DFT results

r²SCAN gives monoclinic Hf2PtCu (#11) a mean Bader basin volume (Hf) of 14.1 Å³, a mean Bader basin volume (Pt) of 25.9 Å³ and a mean Bader basin volume (Cu) of 17.2 Å³.
r2SCAN+rVV10 gives monoclinic C9H18S2Te (#4) a mean Bader basin volume (C) of 8.9 Å³, a mean Bader basin volume (H) of 6.4 Å³, a mean Bader basin volume (Te) of 37.6 Å³ and a mean Bader basin volume (S) of 25.7 Å³.